First-principles data

aqueous [Fe(C3H2O4)(OH)(H2O)3], octahedral, sextet, ligand bound by 2 carboxyl O; ligand, in any protonation state: malonate | B3LYP-D4/C-PCM with no outer waters | length of the shortest bond between Fe and a carboxyl O of the ligand: 1.964 Å | longest bond distance between Fe and a carboxyl O of the ligand: 1.991 Å | Fe–O(hydroxide) bond distance: 1.866 Å | length of the shortest Fe–OH₂ bond: 2.151 Å | greatest iron–oxygen bond length to an aqua ligand: 2.208 Å